Simulation summary

When a P vacancy adjacent to a S-on-P substitution in 3C-gallium phosphide (in the lowest form on its migration path) is calculated with PBEsol (remark: a rival form or path lies close; not checked against measurements), the lowest principal value of the elastic dipole tensor for q = -2, E_F = E_VBM (positive = expansive) is -18.2 eV, the elastic dipole P_mid (intermediate eigenvalue, positive for outward expansion of the crystal), charge -2, E_F = VBM is -2.0 eV and the largest principal value of the elastic dipole tensor in charge state -2 with the Fermi level at the VBM (positive for lattice expansion) is 1.0 eV.
We ran HSE06 on an Au-on-Sn substitution in cassiterite (tin dioxide) (in its lowest form at each charge) (remark: not checked against measurements) and found that its lowest principal value of the elastic dipole tensor for q = +1, E_F = E_VBM (positive = expansive) is -7.7 eV, its elastic dipole P_mid (intermediate eigenvalue, positive for outward expansion of the crystal), charge +1, E_F = VBM is -3.3 eV and its largest principal value of the elastic dipole tensor in charge state +1 with the Fermi level at the VBM (positive for lattice expansion) is -2.3 eV.
When a Ti-on-Hf substitution adjacent to a P-on-Si substitution in tetragonal HfSiO4 (hafnium silicate) (space group I41/amd) (in its lowest form at each charge) is calculated with HSE06 (remark: not checked against measurements), the lowest principal value of the elastic dipole tensor for q = +1, E_F = E_VBM (positive = expansive) is -12.9 eV, the elastic dipole P_mid (intermediate eigenvalue, positive for outward expansion of the crystal), charge +1, E_F = VBM is -12.5 eV and the largest principal value of the elastic dipole tensor in charge state +1 with the Fermi level at the VBM (positive for lattice expansion) is -12.3 eV.
We ran DD-r²SCAN on a N-on-O substitution adjacent to a Ba-on-Hf substitution in m-hafnium oxide (in its lowest form at each charge) (remark: not checked against measurements) and found that its lowest principal value of the elastic dipole tensor for q = -1, E_F = E_VBM (positive = expansive) is 21.5 eV, its elastic dipole P_mid (intermediate eigenvalue, positive for outward expansion of the crystal), charge -1, E_F = VBM is 24.4 eV and its largest principal value of the elastic dipole tensor in charge state -1 with the Fermi level at the VBM (positive for lattice expansion) is 36.4 eV.
When a N-on-O substitution adjacent to a Ca-on-Al substitution in alpha-alumina (in its lowest form at each charge) is calculated with HSE06 (remark: the supercell may bias an open shell's anisotropy; not checked against measurements), the lowest principal value of the elastic dipole tensor for q = -1, E_F = E_VBM (positive = expansive) is 13.6 eV, the elastic dipole P_mid (intermediate eigenvalue, positive for outward expansion of the crystal), charge -1, E_F = VBM is 29.5 eV and the largest principal value of the elastic dipole tensor in charge state -1 with the Fermi level at the VBM (positive for lattice expansion) is 30.4 eV.
When the H interstitial adjacent to a La-on-Zr substitution in ordered Hf0.5Zr0.5O2 (space group Pc) (an ordered alloy, in its lowest form at each charge) is calculated with DD-r²SCAN (remark: not checked against measurements), the lowest principal value of the force dipole tensor at defect charge q = 0 (positive when it dilates the crystal) is 17.7 eV, the intermediate principal elastic dipole component, charge 0 (sign convention: positive = expansive) is 20.4 eV and the maximum eigenvalue of the elastic dipole tensor P_ij for q = 0 (positive = expansive) is 23.0 eV.
When a Sn-on-Ga substitution adjacent to a Mn-on-Ga substitution in wurtzite gallium nitride (space group P63mc) (in its lowest form at each charge) is calculated with r2SCAN (remark: not checked against measurements), the lowest principal value of the force dipole tensor at defect charge q = 0 (positive when it dilates the crystal) is 12.2 eV, the intermediate principal elastic dipole component, charge 0 (sign convention: positive = expansive) is 12.7 eV and the maximum eigenvalue of the elastic dipole tensor P_ij for q = 0 (positive = expansive) is 13.2 eV.
We ran DD-r²SCAN on a C self-interstitial adjacent to a substitutional Mg impurity in cubic diamond (carbon) (in its lowest form at each charge) and found that its lowest principal value of the elastic dipole tensor for q = -2, E_F = E_VBM (positive = expansive) is 31.9 eV, its elastic dipole P_mid (intermediate eigenvalue, positive for outward expansion of the crystal), charge -2, E_F = VBM is 43.5 eV and its largest principal value of the elastic dipole tensor in charge state -2 with the Fermi level at the VBM (positive for lattice expansion) is 98.0 eV.
We ran PBEsol on interstitial Hf in BN (space group F-43m) (in the lowest form on its migration path) (remark: not checked against measurements) and found that its lowest principal value of the elastic dipole tensor for q = +4, E_F = E_VBM (positive = expansive) is 58.5 eV, its elastic dipole P_mid (intermediate eigenvalue, positive for outward expansion of the crystal), charge +4, E_F = VBM is 59.4 eV and its largest principal value of the elastic dipole tensor in charge state +4 with the Fermi level at the VBM (positive for lattice expansion) is 59.4 eV.
When the N interstitial in cubic scandium oxide (space group Ia-3) (in the lowest form on its migration path) is calculated with r2SCAN (remark: a rival form or path lies close; not checked against measurements), the lowest principal value of the elastic dipole tensor for q = +3, E_F = E_VBM (positive = expansive) is 12.6 eV, the elastic dipole P_mid (intermediate eigenvalue, positive for outward expansion of the crystal), charge +3, E_F = VBM is 15.7 eV and the largest principal value of the elastic dipole tensor in charge state +3 with the Fermi level at the VBM (positive for lattice expansion) is 15.8 eV.
When a Sc-on-Si substitution adjacent to a Ga-on-Si substitution in 4H-silicon carbide (space group P63mc) (in its lowest form at each charge) is calculated with HSE06 (remark: the pair may not be bound; not checked against measurements), the lowest principal value of the elastic dipole tensor for q = -2, E_F = E_VBM (positive = expansive) is 19.5 eV, the elastic dipole P_mid (intermediate eigenvalue, positive for outward expansion of the crystal), charge -2, E_F = VBM is 21.3 eV and the largest principal value of the elastic dipole tensor in charge state -2 with the Fermi level at the VBM (positive for lattice expansion) is 23.2 eV.
When the B interstitial in zinc-blende ZnS (space group F-43m) (in the lowest form on its migration path) is calculated with HSE06 (remark: a rival form or path lies close; not checked against measurements), the lowest principal value of the elastic dipole tensor for q = -1, E_F = E_VBM (positive = expansive) is 7.4 eV, the elastic dipole P_mid (intermediate eigenvalue, positive for outward expansion of the crystal), charge -1, E_F = VBM is 7.8 eV and the largest principal value of the elastic dipole tensor in charge state -1 with the Fermi level at the VBM (positive for lattice expansion) is 11.1 eV.
When a Ga-on-Si substitution adjacent to a C-on-O substitution in alpha-quartz silica (in its lowest form at each charge) is calculated with HSE06 (remark: the supercell may bias an open shell's anisotropy; not checked against measurements), the lowest principal value of the force dipole tensor at defect charge q = 0 (positive when it dilates the crystal) is -18.3 eV, the intermediate principal elastic dipole component, charge 0 (sign convention: positive = expansive) is 2.0 eV and the maximum eigenvalue of the elastic dipole tensor P_ij for q = 0 (positive = expansive) is 14.2 eV.
When the N interstitial in ZB gallium arsenide (in its lowest form at each charge) is calculated with HSE06 (remark: the spin is unsure), the lowest principal value of the elastic dipole tensor for q = +1, E_F = E_VBM (positive = expansive) is -4.8 eV, the elastic dipole P_mid (intermediate eigenvalue, positive for outward expansion of the crystal), charge +1, E_F = VBM is 7.6 eV and the largest principal value of the elastic dipole tensor in charge state +1 with the Fermi level at the VBM (positive for lattice expansion) is 13.8 eV.
We ran r2SCAN on a Zn-on-Al substitution adjacent to a Ca-on-Al substitution in wurtzite aluminum nitride (in its lowest form at each charge) (remark: not checked against measurements) and found that its lowest principal value of the elastic dipole tensor for q = -1, E_F = E_VBM (positive = expansive) is 9.9 eV, its elastic dipole P_mid (intermediate eigenvalue, positive for outward expansion of the crystal), charge -1, E_F = VBM is 26.3 eV and its largest principal value of the elastic dipole tensor in charge state -1 with the Fermi level at the VBM (positive for lattice expansion) is 26.4 eV.
When a N-on-O substitution adjacent to a N-on-O substitution in α-quartz germanium dioxide (space group P3121) (in its lowest form at each charge) is calculated with HSE06 (remark: the pair may not be bound; not checked against measurements), the lowest principal value of the elastic dipole tensor for q = -2, E_F = E_VBM (positive = expansive) is -1.6 eV, the elastic dipole P_mid (intermediate eigenvalue, positive for outward expansion of the crystal), charge -2, E_F = VBM is 1.7 eV and the largest principal value of the elastic dipole tensor in charge state -2 with the Fermi level at the VBM (positive for lattice expansion) is 2.2 eV.
When a Sc-on-Zr substitution adjacent to a Sc-on-Zr substitution in monoclinic zirconia (in its lowest form at each charge) is calculated with HSE06 (remark: the pair may not be bound; not checked against measurements), the lowest principal value of the elastic dipole tensor for q = -2, E_F = E_VBM (positive = expansive) is -4.6 eV, the elastic dipole P_mid (intermediate eigenvalue, positive for outward expansion of the crystal), charge -2, E_F = VBM is -2.1 eV and the largest principal value of the elastic dipole tensor in charge state -2 with the Fermi level at the VBM (positive for lattice expansion) is 5.7 eV.
When the F interstitial adjacent to a substitutional Au impurity in diamond cubic silicon (space group Fd-3m) (in its lowest form at each charge) is calculated with DD-r²SCAN, the lowest principal value of the elastic dipole tensor for q = +1, E_F = E_VBM (positive = expansive) is 0.9 eV, the elastic dipole P_mid (intermediate eigenvalue, positive for outward expansion of the crystal), charge +1, E_F = VBM is 7.7 eV and the largest principal value of the elastic dipole tensor in charge state +1 with the Fermi level at the VBM (positive for lattice expansion) is 19.1 eV.
We ran HSE06 on a F-on-O substitution adjacent to an Al-on-Mg substitution in cubic MgO (magnesium oxide) (space group Fm-3m) (in its lowest form at each charge) (remark: the pair may not be bound; not checked against measurements) and found that its lowest principal value of the elastic dipole tensor for q = +2, E_F = E_VBM (positive = expansive) is 0.5 eV, its elastic dipole P_mid (intermediate eigenvalue, positive for outward expansion of the crystal), charge +2, E_F = VBM is 0.5 eV and its largest principal value of the elastic dipole tensor in charge state +2 with the Fermi level at the VBM (positive for lattice expansion) is 2.4 eV.
We ran r2SCAN on the Pt interstitial in bixbyite yttrium oxide (in the lowest form on its migration path) (remark: a rival form or path lies close; not checked against measurements) and found that its lowest principal value of the elastic dipole tensor for q = +2, E_F = E_VBM (positive = expansive) is 3.6 eV, its elastic dipole P_mid (intermediate eigenvalue, positive for outward expansion of the crystal), charge +2, E_F = VBM is 9.4 eV and its largest principal value of the elastic dipole tensor in charge state +2 with the Fermi level at the VBM (positive for lattice expansion) is 25.6 eV.
We ran DD-r²SCAN on a Ga vacancy adjacent to a Hf-on-Ga substitution in monoclinic gallium oxide (in its lowest form at each charge) (remark: not checked against measurements) and found that its lowest principal value of the elastic dipole tensor for q = -2, E_F = E_VBM (positive = expansive) is 3.0 eV, its elastic dipole P_mid (intermediate eigenvalue, positive for outward expansion of the crystal), charge -2, E_F = VBM is 8.5 eV and its largest principal value of the elastic dipole tensor in charge state -2 with the Fermi level at the VBM (positive for lattice expansion) is 19.6 eV.
We ran HSEsol on a La-on-Zr substitution adjacent to a F-on-O substitution in zircon-type ZrSiO4 (in its lowest form at each charge) (remark: not checked against measurements) and found that its lowest principal value of the force dipole tensor at defect charge q = 0 (positive when it dilates the crystal) is 22.3 eV, its intermediate principal elastic dipole component, charge 0 (sign convention: positive = expansive) is 24.1 eV and its maximum eigenvalue of the elastic dipole tensor P_ij for q = 0 (positive = expansive) is 27.3 eV.